Calculated properties

crystal  symmetry  method  theoretical VBM–CBM gap [eV]
Zr2TeSe  P-6m2  DFT-HSE06  0.00